Simulation summary

[PBEsol] TlInCd2F4Cl2 [I4mm]: calculated bandgap energy = 1.22 eV